- CuCo2Zr [P4/mmm]: r²SCAN nearest-neighbour Co–Cu distance 2.61 angstrom, nearest-neighbour Zr–Co distance 2.61 angstrom